Calculated properties

- orthorhombic Mg2OsH4 (Cmcm): HSE06 computed minimum direct band gap 2.99 eV, computed Eg^SOC 2.22 eV
- pyrochlore Y2Hf2O7 (Fd-3m): HSE06 computed minimum direct band gap 4.81 eV
- tetragonal BaLa2PtO5 (P4/mbm): HSE06 computed minimum direct band gap 3.96 eV, computed Eg^SOC 3.51 eV
- rhombohedral YBi3O6 (R-3): HSE06 computed minimum direct band gap 3.62 eV, computed Eg^SOC 3.21 eV
- monoclinic MgZn2Te3 (Cc): HSE06 computed minimum direct band gap 2.48 eV, density ρ 4.87 g/cm3, ΔE vs. competing phases 11 meV/atom
- triclinic AgSb2F12 (P-1): HSE06 computed minimum direct band gap 2.92 eV, computed Eg^SOC 2.91 eV
- Na2Sb4O7 (C2/c): HSE06 computed minimum direct band gap 4.25 eV
- tetragonal BaCu2O2 (I4_1/amd): r²SCANh computed minimum direct band gap 2.34 eV, density ρ 5.99 g/cm3, ΔE vs. competing phases -20 meV/atom